DFT results

Crystal	System	Functional	Remark	Harmonic normal-mode frequency [cm-1]	Harmonic freq. (deuterated, H → D) [cm-1]
amorphous SiO2 with 4.1 OH per nm²	band of the C-C stretch of CH3 bonded to C (mixed with the N-C stretch of CH2 bonded to C and N; the lower in wavenumber of 2 such; one mode per cell) at the reacting site after the step O-H* + (O)2Hf(NEtMe)2* → (O)3Hf(NEtMe)* + HNEtMe (earlier: Hf(NEtMe)4 binds at O-H and loses NEtMe as HNEtMe, then the grafted group loses NEtMe as HNEtMe to another O-H), 1.5 nm² cell	r2SCAN+rVV10	such values missed their lab check in r2SCAN+rVV10; one small patch, and a learned potential made the glass; the product may have lower forms	897	743